Simulation summary

Compound	Symmetry	Case	Method	Remark	Substitution energy [eV]
ordered Sr0.2Ca0.8O	C2/m	S_O center (next to 4 Ca and 2 Sr), substitution level 1/15	PBEsol	-	3.1
ordered InP0.25As0.25Sb0.5	Amm2	Te_As center, substitution level 1/4	LDA	doubtful	0.1
VNi2Al	P4/mmm	Cu substituting for Ni, 1 in 16	r2SCAN+rVV10	-	0.7
D022 tantalum trialuminide	I4/mmm	Pd_Al center (site 2 of 2), substitution level 1/27	r2SCAN	doubtful	-0.3
ordered Cd0.875Zn0.125Se0.125Te0.875	Cm	Sb_Te center (site 3 of 7), substitution level 1/21	r2SCAN	-	1.8
V2GaC MAX phase	-	Cl_C center, substitution level 1/8	PBEsol	-	3.2
HfTaNb2C4	R3m	O_C center (next to 3 Hf and 3 Nb), substitution level 1/16	r2SCAN	-	-3.2
A15 Ta3Au	-	As_Au center, substitution level 1/8	r2SCAN	-	-0.7
Sb4AsTe7	P-3m1	P_As center, substitution level 1/4	r2SCAN+D3(BJ)	-	0.5
Ti2InN	R-3m	Al_In center, substitution level 1/7	r2SCAN	-	-0.1
Ti5Mo3	Pmm2	Ta_Ti center (site 1 of 4), substitution level 1/20	PBEsol	-	-0.1
V4AlC2	Cmcm	B substituting for C, 1 in 12	r2SCAN	-	0.7
zirconium triselenide (ZrSe3)	P21/m	Sn_Se center (site 2 of 3), substitution level 1/24	HSE06+D3(BJ)	doubtful: it includes the strain energy of another functional's geometry	1.0
Al4N3P	Cmc21	C_N center (site 1 of 2), substitution level 1/18	BEEF-vdW	doubtful: it includes the strain energy of another functional's geometry	3.4
WMoCu2Al8	P312	Ga substituting for Al (next to 6 Al, 3 Cu and 3 W), 1 in 24	PBEsol	-	0.2
La4AsTe3	Cmmm	Br_Te center (site 2 of 2), substitution level 1/12	PET-OMat-S (machine-learned potential)	-	0.4
Ta2Nb5	C2/m	Sn_Nb center (next to 9 Nb and 5 Ta), substitution level 1/20	r2SCAN	doubtful	-0.5
rhombohedral K3B6O10Br	R3m	rubidium-on-potassium substitution, 1 out of 6	PBEsol	-	0.1
Mn2Pd4SnSb	R-3m	Bi substituting for Sb, 1 in 4	LDA	doubtful: it includes the strain energy of another functional's geometry	0.7
Ca4PdN2	Cmcm	Ba_Ca center (4-fold site), substitution level 1/16	WC	doubtful: it includes the strain energy of another functional's geometry	0.7
Sc8GeAs5	I-4	Y_Sc center (site 2 of 2), substitution level 1/16	HSE06	-	0.0
AgAlSTe	I212121	Br substituting for Te, 1 in 8	r2SCAN	-	0.7
HfTaGe	I4/mmm	Zn_Ge center, substitution level 1/10	r2SCAN	-	1.8
15R-carborundum	-	O_C center (site 2 of 5), substitution level 1/35	TM	doubtful: it includes the strain energy of another functional's geometry	0.0